First-principles data

Cu2HfSi2(100) (space group I4/mmm), d_slab = 7.4 Å by r2SCAN+SOC -> DOS near EF (about ±0.2 eV) 0.482 states/eV per atom